Relaxed structures from a DFT study of the reaction Hf-O + H2S → Hf-SH + H-O of one molecule with one Hf-O bond in amorphous HfSiO4

They can include metastable forms, forms that only their symmetry keeps from distorting, and reference structures, such as a clean host or a free molecule. Many lattices were held, and may come from another functional. Learned potentials proposed many of the starting structures, and made any amorphous part.

A cell of the film with the gas or its products, at a minimum along the reaction's path (2 H, 18 Hf, 72 O, 1 S and 18 Si atoms), relaxed in r2SCAN+rVV10:
111
Lattice="11.2157 -0.1662 -0.1465 -0.1664 11.2739 -0.4924 -0.1392 -0.4889 11.7162" pbc="T T T"
O 2.731 9.341 -0.422
O 0.024 6.4 -0.256
O 6.95 9.056 -0.065
Si 8.086 10.29 -0.088
O 2.36 0.817 0.002
Si 9.193 3.009 -0.03
O 8.414 6.695 -0.041
O 3.793 2.948 0.066
O 7.664 3.488 0.325
O 5.76 5.086 0.284
O 1.243 3.328 0.402
Hf 6.041 7.223 0.373
O 9.574 10.095 0.5
Si 2.423 2.274 0.663
Hf 0.18 4.856 0.951
O 0.88 8.49 1.028
O 7.599 0.3 1.075
O 4.579 8.074 1.215
O 9.937 2.901 1.426
Hf 2.891 9.13 1.53
Si 8.645 6.727 1.56
Hf 5.796 0.591 1.826
O 3.753 10.994 1.845
Hf 10.73 9.368 1.904
O 5.804 2.476 2.021
O 1.556 5.738 2.031
O 9.725 5.593 2.106
O 7.124 6.379 2.068
O 9.24 8.067 2.148
O 2.56 2.015 2.283
Hf 6.261 4.34 2.294
O 1.317 10.712 2.301
Si 2.681 0.59 3.017
O 2.612 8.022 3.144
Si 1.814 6.663 3.317
O 4.721 4.715 3.367
Hf 9.857 2.54 3.479
O 6.144 0.107 3.727
O 7.664 4.012 3.729
Si 10.28 5.75 3.714
O 0.262 7.086 3.783
O 8.469 1.247 3.923
O 0.011 1.455 3.916
O 10.833 4.273 3.886
O 10.353 9.772 3.862
O 2.511 5.775 4.464
O 2.724 0.683 4.611
Si 7.149 0.815 4.747
Si 4.033 5.307 4.695
O 9.353 6.513 4.762
Hf 0.872 0.071 5.097
O 4.988 6.557 5.092
O 1.152 9.409 5.246
Si 7.432 3.607 5.309
Hf 10.425 8.224 5.268
O 6.592 2.224 5.395
O 5.904 8.947 5.557
O 9.019 3.343 5.764
O 3.929 4.246 5.906
O 7.51 -0.15 5.999
O 8.648 8.885 6.12
Si 5.05 7.727 6.176
Si 7.218 9.681 6.173
O 6.811 4.691 6.31
O 0.646 6.95 6.454
O 0.781 0.977 6.786
O 3.571 7.974 6.764
Hf 1.759 8.815 7.019
O 0.001 4.367 7.104
Si 9.68 3.741 7.221
O 10.887 8.813 7.214
Si 3.486 4.319 7.452
Si 0.705 5.773 7.559
O 5.807 7.276 7.566
O 2.352 5.523 7.755
O 7.098 9.68 7.801
O 2.245 10.553 7.845
O 2.885 2.943 7.92
O 8.913 4.976 7.967
Hf 6.794 5.529 8.106
O 9.458 2.497 8.2
Hf 1.898 1.3 8.348
O 4.687 5.014 8.328
Hf 9.303 9.307 8.31
O 9.6 -0.072 8.437
O 7.936 7.106 8.909
O 2.003 8.144 8.935
O 0.065 6.165 8.998
Si 10.006 1.305 9.148
Hf 3.708 6.909 9.059
O 4.486 8.968 9.32
Hf 6.45 8.538 9.382
O 0.374 1.741 9.489
O 3.644 0.923 9.557
O 7.252 4.505 9.821
Hf 2.89 10.252 9.869
Hf 9.423 5.703 9.961
O 8.09 9.765 10.009
S 0.211 10.133 9.965
O 5.547 6.743 10.105
O 10.034 7.717 10.091
O 5.716 2.433 10.258
O 2.663 6.277 10.539
O 9.232 1.327 10.623
Hf 1.027 7.465 10.683
Si 4.509 1.492 10.792
Si 6.47 3.67 10.948
H 9.739 8.241 10.859
O 9.724 3.828 10.993
H 0.037 -0.403 11.516
O 4.915 0.077 11.528

A cell of the film after the reaction (2 H, 18 Hf, 72 O, 1 S and 18 Si atoms), relaxed in r2SCAN+rVV10:
111
Lattice="11.2157 -0.1662 -0.1465 -0.1664 11.2739 -0.4924 -0.1392 -0.4889 11.7162" pbc="T T T"
O 2.754 9.259 -0.4
O 2.417 0.789 -0.067
O 3.759 2.944 -0.133
O 0.01 6.353 -0.144
O 6.775 9.101 -0.123
Si 7.948 10.272 -0.097
Si 9.187 2.974 -0.033
O 8.505 6.83 0.019
O 7.643 3.404 0.265
O 5.804 5.077 0.282
Hf 6.068 7.203 0.34
O 9.363 9.785 0.447
O 1.232 3.252 0.479
Si 2.48 2.25 0.603
Hf 0.167 4.788 1.049
O 0.947 8.411 1.073
O 7.652 0.287 1.202
O 4.573 7.914 1.246
O 9.893 2.864 1.443
Si 8.721 6.792 1.631
Hf 2.957 9.057 1.56
Hf 10.794 9.448 1.732
O 3.859 10.908 1.821
Hf 5.827 0.675 1.859
O 5.814 2.569 2.039
O 9.731 5.567 2.134
O 1.565 5.722 2.058
O 7.173 6.452 2.066
O 2.766 1.966 2.2
O 1.4 10.718 2.197
Hf 6.305 4.41 2.315
O 9.425 8.034 2.35
Si 2.791 0.543 2.95
O 2.6 8.015 3.208
O 4.803 4.815 3.418
Si 1.809 6.642 3.359
Hf 9.845 2.507 3.501
O 10.429 9.953 3.629
O 7.732 4.062 3.723
O 6.113 0.278 3.8
O 0.074 1.491 3.842
Si 10.294 5.699 3.753
O 10.862 4.219 3.866
O 0.275 7.022 3.871
O 8.493 1.252 4.127
O 2.804 0.643 4.543
O 2.517 5.731 4.483
Si 4.059 5.362 4.734
O 9.319 6.445 4.759
Si 7.087 0.946 4.877
Hf 10.111 8.36 4.942
Hf 0.935 0.105 5.025
O 4.905 6.69 5.131
O 8.286 8.999 5.225
Si 7.473 3.745 5.321
O 0.975 9.446 5.298
O 6.571 2.407 5.432
O 5.619 9.162 5.733
O 9.037 3.422 5.798
O 4.01 4.283 5.932
Si 7.123 9.737 6.045
O 7.269 0.035 6.208
Si 4.885 7.833 6.244
O 6.881 4.871 6.295
O 0.696 6.824 6.626
O 0.872 1.061 6.699
O 3.392 7.968 6.863
Hf 1.454 8.679 7.032
O 10.44 8.655 6.99
O 0.045 4.249 7.198
Si 9.691 3.727 7.27
Si 3.592 4.257 7.486
O 5.71 7.314 7.588
O 7.404 9.439 7.64
Si 0.765 5.629 7.681
O 3.071 2.84 7.924
O 2.413 5.394 7.853
O 1.895 10.476 7.949
O 8.956 4.97 8.036
Hf 6.82 5.589 8.141
O 9.426 2.449 8.198
Hf 1.938 1.264 8.302
O 4.768 4.998 8.352
O 9.753 -0.122 8.471
Hf 9.398 9.3 8.54
Hf 3.716 6.911 9.001
O 7.947 7.129 8.984
O 1.907 8.112 9.008
Si 10.051 1.298 9.139
O 0.138 5.993 9.137
Hf 6.408 8.569 9.312
O 4.441 8.998 9.263
O 3.715 0.724 9.479
O 0.427 1.76 9.457
Hf 2.754 10.14 9.831
O 7.284 4.545 9.863
Hf 9.447 5.678 10.022
O 7.91 9.88 9.993
O 5.694 2.461 10.144
O 5.544 6.768 10.064
O 10.153 7.719 10.08
S -0.007 10.193 10.384
O 2.762 6.187 10.534
O 9.289 1.31 10.616
Si 4.54 1.437 10.688
Hf 1.135 7.271 10.773
H 0.29 0.245 10.896
Si 6.465 3.64 10.916
H 9.776 8.156 10.882
O 9.728 3.81 11.033
O 5.056 0.172 11.57

A cell of the film after the gas was taken out (18 Hf, 72 O and 18 Si atoms), relaxed in r2SCAN+rVV10:
108
Lattice="11.2157 -0.1662 -0.1465 -0.1664 11.2739 -0.4924 -0.1392 -0.4889 11.7162" pbc="T T T"
O 2.385 9.599 -0.391
O -0.018 6.488 -0.202
O 8.439 6.737 -0.052
Si 8.101 10.276 -0.06
Si 9.194 3.087 -0.01
O 6.976 9.007 -0.036
Si 2.228 2.217 0.235
O 1.177 3.417 0.216
O 5.694 5.044 0.302
O 7.674 3.549 0.421
Hf 6.028 7.192 0.362
O 9.562 10.257 0.604
Hf 0.162 4.889 0.941
O 7.476 0.264 1.018
O 4.513 8.107 1.056
O 0.848 8.43 1.102
O 9.973 2.957 1.436
Hf 2.829 9.079 1.523
Si 8.634 6.746 1.554
Hf 5.728 0.578 1.839
O 2.362 1.739 1.795
O 3.712 10.932 1.828
Hf 10.688 9.371 1.913
O 5.682 2.48 1.957
O 7.108 6.356 2.039
O 9.724 5.628 2.118
O 1.556 5.695 2.065
O 9.179 8.095 2.18
Hf 6.242 4.31 2.313
O 1.287 10.641 2.333
Si 2.596 0.565 2.855
O 2.664 7.964 3.145
Si 1.828 6.626 3.345
O 4.728 4.693 3.428
Hf 9.842 2.54 3.498
O 6.106 0.116 3.735
Si 10.278 5.757 3.725
O 7.63 3.976 3.757
O 0.284 7.074 3.82
O 8.435 1.242 3.901
O 10.808 4.275 3.907
O 10.399 9.781 3.899
O -0.027 1.456 4.01
O 2.686 0.896 4.41
O 2.509 5.739 4.506
Si 7.142 0.787 4.755
Si 4.024 5.257 4.761
O 9.348 6.53 4.76
Hf 0.968 0.108 5.128
O 4.966 6.51 5.183
Hf 10.423 8.237 5.25
Si 7.426 3.572 5.345
O 1.238 9.431 5.278
O 6.596 2.183 5.439
O 5.891 8.921 5.614
O 9.017 3.334 5.778
O 7.529 -0.207 5.984
O 3.909 4.171 5.954
O 8.643 8.821 6.136
Si 5.058 7.693 6.248
Si 7.232 9.641 6.202
O 6.816 4.646 6.366
O 0.668 6.876 6.522
O 1.002 0.955 6.849
O 3.592 7.948 6.878
Hf 1.713 8.735 7.052
O -0.011 4.266 7.153
O 10.883 8.778 7.181
Si 9.663 3.632 7.276
Si 3.509 4.235 7.516
Si 0.725 5.661 7.595
O 5.869 7.248 7.609
O 2.374 5.443 7.806
O 7.142 9.658 7.835
O 2.023 10.468 8.012
O 9.338 2.282 8.104
O 2.952 2.877 8.074
O 8.94 4.881 8.066
Hf 6.818 5.479 8.162
O 4.711 4.978 8.354
Hf 9.334 9.11 8.39
Hf 1.91 1.261 8.561
O 9.947 -0.264 8.802
O 8.039 7.119 8.921
O 2.042 8.151 9.006
O 0.15 6.024 9.061
Hf 3.727 6.846 9.091
Si 10.013 1.287 9.216
O 3.927 0.708 9.329
O 0.31 1.982 9.439
Hf 6.505 8.502 9.421
O 4.531 8.873 9.409
O 7.176 4.444 9.848
Hf 2.988 10.156 9.788
O 10.319 7.958 9.85
Hf 9.51 5.864 9.952
O 8.092 9.73 10.041
O 5.623 6.677 10.088
O 5.827 2.29 10.364
O 2.712 6.35 10.636
Si 4.539 1.377 10.662
O 9.186 1.395 10.654
Hf 0.991 7.482 10.71
O 1.869 0.465 10.941
Si 6.45 3.623 11.006
O 9.697 3.91 10.999
O 3.508 2.366 11.44
O 4.708 0.003 11.57

A cell of the film with the gas or its products, at a minimum along the reaction's path (2 H, 18 Hf, 72 O, 1 S and 18 Si atoms), relaxed in r2SCAN+rVV10:
111
Lattice="11.2157 -0.1662 -0.1465 -0.1664 11.2739 -0.4924 -0.1392 -0.4889 11.7162" pbc="T T T"
O 2.507 9.438 -0.399
Si 8.044 10.311 -0.151
O -0.022 6.442 -0.109
O 6.983 9.014 -0.147
Si 9.214 3.067 0.044
O 8.462 6.735 -0.016
Si 2.247 2.171 0.198
O 1.141 3.327 0.264
O 5.741 5.032 0.31
Hf 6.112 7.169 0.303
O 9.563 10.197 0.34
O 7.671 3.466 0.381
Hf 0.178 4.836 1.01
O 7.513 0.256 1.102
O 4.6 8.005 1.096
O 0.972 8.329 1.091
O 9.942 2.982 1.516
Hf 2.935 9.01 1.528
Si 8.692 6.747 1.591
Hf 10.774 9.388 1.639
O 3.79 10.868 1.743
Hf 5.727 0.655 1.799
O 2.582 1.791 1.755
O 5.711 2.563 1.915
O 1.562 5.661 2.117
O 7.156 6.379 2.055
O 1.337 10.675 2.114
O 9.753 5.602 2.161
O 9.298 8.098 2.157
Hf 6.285 4.363 2.346
Si 2.686 0.537 2.738
O 2.653 7.96 3.188
Si 1.816 6.618 3.391
Hf 9.779 2.551 3.538
O 4.775 4.728 3.456
O 10.526 9.852 3.531
O 5.96 0.304 3.74
O 7.715 4.014 3.793
Si 10.269 5.736 3.789
O 0.281 7.028 3.895
O -0.029 1.515 3.969
O 10.742 4.244 4.033
O 8.337 1.274 4.085
O 2.755 0.828 4.291
O 2.506 5.709 4.53
O 9.273 6.553 4.716
Si 6.909 0.953 4.839
Si 4.033 5.272 4.78
Hf 10.114 8.425 4.93
Hf 1.011 0.096 5.01
O 8.269 9.081 5.116
H 9.313 0.482 5.244
O 4.918 6.571 5.183
O 1.049 9.435 5.315
O 6.443 2.408 5.436
Si 7.431 3.69 5.396
O 5.614 9.063 5.71
O 8.948 3.284 5.957
O 3.959 4.179 5.966
Si 7.088 9.71 6.003
O 7.054 0.001 6.146
Si 4.905 7.742 6.264
S 9.964 0.067 6.357
O 6.877 4.832 6.366
H 10.533 1.249 6.605
O 1.48 1.043 6.658
O 0.699 6.719 6.693
O 3.418 7.889 6.894
Hf 1.443 8.593 7.036
O 10.435 8.6 6.967
O -0.014 4.13 7.278
Si 9.643 3.581 7.431
Si 3.617 4.175 7.539
O 5.782 7.287 7.595
O 7.473 9.407 7.582
Si 0.766 5.499 7.723
O 2.411 5.278 7.901
O 1.8 10.372 8.043
O 3.243 2.777 8.127
O 8.956 4.873 8.159
Hf 6.838 5.546 8.21
O 4.782 4.997 8.344
O 9.39 2.265 8.351
Hf 2.067 1.207 8.456
Hf 9.437 9.104 8.61
Hf 3.745 6.836 9.017
O 8.059 7.138 8.988
O 1.987 8.079 9.006
O 10.249 -0.329 9.109
O 0.204 5.875 9.196
O 3.95 0.526 9.286
Hf 6.475 8.534 9.296
O 4.511 8.888 9.323
Si 10.211 1.264 9.385
O 0.498 1.98 9.384
Hf 2.878 10.067 9.747
O 7.175 4.443 9.867
O 10.396 7.892 9.918
O 7.908 9.904 9.927
Hf 9.53 5.818 10.019
O 5.649 6.703 10.028
O 5.803 2.278 10.298
Si 4.538 1.319 10.578
O 2.817 6.259 10.608
Hf 1.107 7.312 10.749
O 9.388 1.329 10.815
Si 6.444 3.579 10.993
O 9.705 3.882 11.04
O 1.87 0.323 11.051
O 3.439 2.334 11.223
O 4.756 0.029 11.563

A cell of the film after the reaction (2 H, 18 Hf, 72 O, 1 S and 18 Si atoms), relaxed in r2SCAN+rVV10:
111
Lattice="11.2157 -0.1662 -0.1465 -0.1664 11.2739 -0.4924 -0.1392 -0.4889 11.7162" pbc="T T T"
O 2.488 9.456 -0.424
Si 8.043 10.321 -0.158
O 0.013 6.419 -0.127
O 7.007 9.01 -0.148
O 8.491 6.757 0.015
Si 9.221 3.076 0.105
Si 2.238 2.161 0.214
O 1.14 3.326 0.304
O 5.748 5.035 0.343
Hf 6.139 7.167 0.303
O 9.588 10.206 0.292
O 7.669 3.473 0.428
Hf 0.189 4.85 1.046
O 4.626 8.022 1.071
O 0.975 8.315 1.06
O 7.532 0.237 1.151
Hf 2.955 9.005 1.494
O 9.937 3.019 1.589
Si 8.71 6.78 1.626
Hf 10.795 9.38 1.553
Hf 5.735 0.642 1.844
O 2.544 1.741 1.764
O 3.782 10.858 1.78
O 5.731 2.549 1.981
O 1.596 5.678 2.118
O 7.176 6.398 2.078
O 1.306 10.641 2.109
O 9.785 5.67 2.215
O 9.315 8.157 2.165
Hf 6.313 4.359 2.366
Si 2.651 0.502 2.766
O 2.699 7.978 3.165
Si 1.848 6.644 3.386
O 10.3 10.133 3.443
H 9.519 10.73 3.42
O 4.819 4.734 3.494
Hf 9.784 2.646 3.647
O 6.024 0.256 3.769
O 7.755 4.018 3.814
Si 10.315 5.857 3.85
O 0.335 7.114 3.873
O 8.415 1.222 4.116
O 0.003 1.63 4.059
O 10.75 4.35 4.105
O 2.741 0.818 4.308
O 2.54 5.737 4.527
Si 4.059 5.292 4.802
O 9.33 6.681 4.782
Si 6.968 0.939 4.856
Hf 9.992 8.634 5.043
O 8.072 9.019 5.028
Hf 0.993 0.276 5.177
O 4.944 6.601 5.191
O 0.908 9.51 5.263
O 6.473 2.402 5.409
Si 7.447 3.691 5.413
H 9.322 0.525 5.638
O 5.532 9.15 5.801
O 8.969 3.267 5.959
O 3.963 4.199 5.992
Si 7.045 9.738 6.029
O 7.08 0.04 6.204
Si 4.9 7.765 6.279
O 6.888 4.827 6.379
S 10.077 -0.087 6.551
O 1.605 1.254 6.698
O 0.764 6.71 6.671
O 3.402 7.877 6.889
O 10.455 8.528 7.032
Hf 1.436 8.604 6.975
O -0.002 4.127 7.294
Si 9.669 3.53 7.449
Si 3.633 4.182 7.57
O 5.784 7.292 7.6
O 7.487 9.391 7.586
Si 0.775 5.502 7.715
O 2.416 5.27 7.932
O 1.825 10.403 7.97
O 3.312 2.8 8.223
O 8.959 4.821 8.182
Hf 6.852 5.545 8.227
O 9.399 2.221 8.37
O 4.798 5.022 8.354
Hf 2.092 1.258 8.532
Hf 9.449 9.128 8.653
Hf 3.746 6.85 9.001
O 8.057 7.123 9.004
O 1.959 8.11 8.965
O 0.189 5.913 9.171
O 10.347 -0.366 9.326
O 3.974 0.523 9.325
Hf 6.475 8.532 9.294
O 4.506 8.893 9.315
Si 10.234 1.252 9.425
O 0.502 2.021 9.428
Hf 2.86 10.061 9.703
O 7.181 4.463 9.908
O 7.879 9.932 9.924
Hf 9.53 5.795 10.035
O 5.645 6.712 10.036
O 10.369 7.894 9.965
O 5.811 2.283 10.334
Si 4.555 1.312 10.624
O 2.817 6.287 10.593
Hf 1.099 7.317 10.713
O 9.392 1.354 10.856
O 1.876 0.338 11.016
Si 6.454 3.583 11.025
O 9.696 3.895 11.097
O 3.448 2.322 11.268
O 4.789 0.03 11.609

A cell of the film with the gas or its products, at a minimum along the reaction's path (2 H, 18 Hf, 72 O, 1 S and 18 Si atoms), relaxed in r2SCAN+rVV10:
111
Lattice="11.572 0.3556 0.354 0.3579 11.0321 -0.2844 0.3497 -0.2862 11.2527" pbc="T T T"
Si 4.74 8.661 -0.066
Hf 0.668 9.714 -0.103
O 1.276 0.479 0.091
Hf 3.502 0.734 0.283
O 5.395 1.271 0.349
Si 7.288 7.189 0.295
O 10.29 9.434 0.42
O 7.928 0.255 0.495
Si 6.951 1.553 0.718
O 6.029 8.126 0.724
O 4.064 9.942 0.652
O 11.533 3.843 0.778
O 2.781 4.31 1.006
Si 9.478 10.709 1.116
O 10.47 0.654 1.535
Si 11.114 5.286 1.483
Hf 0.356 1.682 1.703
O 8.028 6.929 1.725
O 1.323 9.286 1.744
O 2.502 1.781 1.758
O 0.81 5.622 1.887
O 7.059 2.003 2.28
Si 2.294 5.109 2.294
O 7.206 4.589 2.359
O 9.802 5.137 2.363
O 8.802 10.339 2.523
Si 8.32 5.687 2.698
O 4.924 3.441 2.871
O 3.334 6.207 2.902
Si 6.526 3.321 3.081
Si 0.947 9.956 3.156
H 0.654 7.41 3.334
O 0.826 0.537 3.423
Hf 3.454 2.31 3.378
O 11.377 3.317 3.414
O 2.173 4.093 3.563
O 4.379 0.584 3.652
O 10.976 10.023 3.799
Si 9.405 10.271 4.026
S 11.101 7.238 4.166
O 8.312 5.942 4.299
Si 3.467 6.29 4.532
O 1.715 9.582 4.553
O 6.842 3.322 4.656
Hf 0.495 3.468 4.83
O 8.781 8.969 4.764
H 10.932 8.236 5.038
O 2.251 2.18 5.052
O 2.018 6.741 5.108
O 4.286 7.63 5.059
Si 4.618 0.341 5.229
O 8.907 0.58 5.158
O 6.33 10.591 5.368
O 4.242 5.186 5.48
O 3.677 10.656 5.578
O 4.768 1.935 5.801
Hf 1.318 0.464 5.925
O 10.8 5.114 6.094
Hf 8.751 5.401 6.099
Hf 2.703 8.603 6.147
O 11.362 2.252 6.161
Si 8.37 8.43 6.235
O 6.894 7.778 6.257
O 8.736 3.414 6.489
O 1.651 4.392 6.475
Hf 6.559 3.093 6.609
Hf 0.569 6.203 6.556
Hf 3.263 3.175 6.692
Hf 5.31 6.731 6.688
O 0.629 8.267 6.666
Hf 9.513 1.519 6.821
O 9.368 7.249 6.759
Si 7.073 10.84 6.798
O 11.296 11.072 6.947
O 6.827 5.258 7.018
O 7.322 1.292 7.063
O 8.271 9.801 7.12
O 1.934 10.184 7.305
O 4.416 8.671 7.44
O 2.351 1.597 7.469
O 2.487 6.928 7.537
O 4.877 3.629 7.725
Si 11.745 9.904 8.047
O 5.969 10.8 7.963
O 4.797 6.251 8.578
Si 4.965 9.704 8.57
O 7.296 3.321 8.729
O 9.3 1.605 8.809
O 11.494 6.135 8.814
O 10.561 8.992 8.763
O 0.444 2.213 9.102
Hf 1.674 0.708 9.205
Hf 6.066 4.816 9.267
O 3.832 10.604 9.333
Hf 2.831 6.551 9.438
Si 8.585 2.794 9.604
O 12.166 10.621 9.562
O 5.691 8.85 9.726
O 9.614 4.045 9.786
O 2.265 4.603 9.81
Hf 11.523 4.355 9.963
Hf 10.626 7.625 10.134
O 1.259 7.713 10.116
O 3.028 2.077 10.324
O 4.805 3.99 10.44
O 8.732 7.539 10.541
Si 3.289 3.626 10.7
O 7.065 5.641 10.718
O 3.92 7.284 10.908
O 7.959 2.417 11.049
O 11.17 5.903 11.408

A cell of the film with the gas or its products, at a minimum along the reaction's path (2 H, 18 Hf, 72 O, 1 S and 18 Si atoms), relaxed in r2SCAN+rVV10:
111
Lattice="11.572 0.3556 0.354 0.3579 11.0321 -0.2844 0.3497 -0.2862 11.2527" pbc="T T T"
Si 4.726 8.662 -0.057
Hf 0.665 9.716 -0.095
O 1.263 0.488 0.112
O 8.264 11.255 0.247
Hf 3.484 0.732 0.317
Si 7.28 7.19 0.304
O 5.379 1.264 0.387
O 10.29 9.428 0.422
Si 6.941 1.531 0.746
O 6.014 8.119 0.73
O 4.046 9.935 0.673
O 11.534 3.861 0.775
O 2.816 4.282 1.026
Si 9.476 10.692 1.136
O 10.457 0.65 1.545
Si 11.146 5.32 1.457
Hf 0.338 1.683 1.723
O 8.01 6.931 1.738
O 2.481 1.766 1.804
O 0.861 5.665 1.824
O 1.287 9.288 1.766
O 7.063 1.978 2.308
Si 2.318 5.125 2.283
O 7.287 4.547 2.358
O 9.854 5.214 2.375
O 8.841 10.307 2.557
Si 8.347 5.695 2.704
O 4.96 3.465 2.88
O 3.363 6.215 2.898
Si 6.56 3.315 3.097
Si 0.919 9.941 3.19
H 0.539 7.391 3.296
O 0.729 0.529 3.447
Hf 3.474 2.349 3.383
O 11.381 3.346 3.418
O 2.171 4.121 3.564
O 4.377 0.611 3.661
O 10.981 9.901 3.901
H 11.236 6.094 3.998
Si 9.411 10.231 4.073
O 8.319 5.943 4.306
S 11.009 7.37 4.298
Si 3.457 6.293 4.532
O 1.741 9.603 4.564
O 6.867 3.329 4.675
Hf 0.504 3.458 4.846
O 8.722 8.965 4.807
O 2.257 2.183 5.047
O 1.994 6.738 5.076
O 4.271 7.629 5.075
Si 4.618 0.362 5.237
O 8.947 0.565 5.171
O 6.328 10.607 5.376
O 4.222 5.183 5.483
O 3.685 10.675 5.596
O 4.771 1.958 5.805
Hf 1.323 0.474 5.944
O 10.796 5.15 6.03
Hf 8.736 5.4 6.112
O 11.364 2.265 6.19
Hf 2.706 8.617 6.162
O 6.853 7.785 6.293
Si 8.337 8.423 6.282
O 8.745 3.421 6.523
O 1.63 4.4 6.473
Hf 0.548 6.243 6.525
Hf 6.555 3.094 6.626
Hf 3.258 3.198 6.692
Hf 5.281 6.724 6.71
O 0.655 8.287 6.71
Hf 9.515 1.52 6.839
O 9.309 7.231 6.83
Si 7.062 10.845 6.813
O 6.812 5.254 7.028
O 11.308 11.087 6.961
O 7.326 1.292 7.062
O 8.246 9.8 7.159
O 1.947 10.208 7.321
O 2.355 1.62 7.479
O 2.512 6.906 7.51
O 4.399 8.68 7.467
O 4.869 3.642 7.732
O 5.949 10.819 7.97
Si 11.748 9.923 8.066
O 4.798 6.257 8.607
Si 4.956 9.718 8.588
O 7.286 3.307 8.748
O 9.293 1.591 8.827
O 11.474 6.142 8.791
O 10.546 9.021 8.764
O 0.44 2.222 9.101
Hf 1.678 0.724 9.217
Hf 6.069 4.818 9.279
Hf 2.821 6.557 9.43
O 3.824 10.613 9.36
Si 8.575 2.777 9.624
O 12.169 10.635 9.577
O 5.686 8.866 9.743
O 9.602 4.03 9.807
O 2.268 4.611 9.829
Hf 11.509 4.365 9.947
Hf 10.612 7.636 10.116
O 1.252 7.727 10.096
O 3.022 2.077 10.347
O 4.809 3.981 10.441
O 8.724 7.543 10.552
Si 3.293 3.626 10.71
O 7.068 5.634 10.733
O 3.901 7.293 10.908
O 7.952 2.386 11.066
O 11.174 5.921 11.382

A cell of the film after the reaction (2 H, 18 Hf, 72 O, 1 S and 18 Si atoms), relaxed in r2SCAN+rVV10:
111
Lattice="11.572 0.3556 0.354 0.3579 11.0321 -0.2844 0.3497 -0.2862 11.2527" pbc="T T T"
Hf 0.666 9.768 -0.119
O 1.255 0.536 0.096
O 10.809 6.238 0.193
Hf 3.451 0.725 0.319
O 5.364 1.159 0.33
Si 7.27 7.222 0.255
O 8.248 11.144 0.257
O 10.318 9.428 0.398
O 3.961 9.894 0.589
Si 6.927 1.431 0.667
O 6.034 8.196 0.683
O 11.498 3.894 0.836
O 2.791 4.32 1.008
Si 9.489 10.653 1.143
O 10.431 0.656 1.532
Si 11.121 5.356 1.529
O 7.928 6.899 1.708
O 1.297 9.311 1.718
Hf 0.306 1.693 1.764
O 2.443 1.748 1.842
O 0.842 5.72 1.867
O 7.066 1.904 2.214
O 7.324 4.468 2.239
Si 2.307 5.162 2.276
O 9.821 5.302 2.434
O 8.968 10.167 2.578
O 4.955 3.412 2.694
Si 8.266 5.682 2.703
O 3.372 6.253 2.856
Si 6.548 3.257 2.957
Si 0.935 9.879 3.165
Hf 3.48 2.378 3.38
O 0.571 0.476 3.461
O 11.373 3.344 3.458
O 2.2 4.144 3.547
O 4.303 0.573 3.614
H 11.287 7.299 3.777
O 11.096 9.584 3.999
Si 9.528 10.054 4.093
O 8.096 5.899 4.297
O 6.789 3.233 4.535
Si 3.511 6.339 4.482
O 1.855 9.662 4.494
S 11.052 6.387 4.737
Hf 0.492 3.585 4.857
O 8.853 8.798 4.852
O 2.202 2.216 5.019
O 4.363 7.671 5.003
O 9.078 0.418 5.139
O 2.093 6.833 5.103
Si 4.606 0.357 5.183
O 6.345 10.64 5.303
O 4.296 5.219 5.397
O 3.705 10.694 5.633
O 4.724 1.98 5.686
H 11.616 8.994 5.815
Hf 1.296 0.513 5.889
O 11.36 2.292 6.129
Hf 8.901 5.447 6.053
Hf 2.781 8.644 6.077
O 8.699 3.429 6.324
O 0.482 8.367 6.296
O 1.772 4.476 6.449
O 6.83 7.97 6.365
Si 8.362 8.442 6.361
Hf 6.591 3.159 6.488
O 10.821 4.908 6.622
Hf 0.622 6.183 6.629
Hf 5.376 6.733 6.611
Hf 9.513 1.568 6.729
Hf 3.282 3.158 6.673
Si 7.082 10.881 6.741
O 6.862 5.302 6.926
O 11.327 11.141 6.926
O 7.319 1.34 6.958
O 9.204 7.224 7.009
O 8.331 9.905 7.1
O 1.898 10.114 7.308
O 2.334 1.593 7.445
O 4.391 8.682 7.424
O 2.251 7.183 7.593
O 4.913 3.609 7.665
O 5.974 10.813 7.902
Si 11.799 10.017 8.043
O 4.676 6.199 8.428
Si 4.957 9.734 8.529
O 9.326 1.665 8.709
O 7.332 3.389 8.675
O 10.797 8.911 8.701
O 11.572 6.143 8.918
O 0.475 2.268 9.108
Hf 1.686 0.764 9.22
Hf 6.039 4.836 9.186
O 3.834 10.645 9.31
Hf 2.796 6.572 9.412
Si 8.572 2.788 9.566
O 12.122 10.747 9.564
O 5.675 8.866 9.68
O 2.274 4.622 9.82
O 9.586 4.016 9.904
Hf 11.487 4.367 10.021
Hf 10.675 7.609 10.165
O 1.294 7.753 10.181
O 3.037 2.095 10.353
O 4.822 3.992 10.4
O 7.01 5.735 10.612
O 8.773 7.559 10.556
Si 3.306 3.652 10.701
O 3.971 7.216 10.841
O 7.909 2.252 10.939
Si 5.076 8.371 11.131
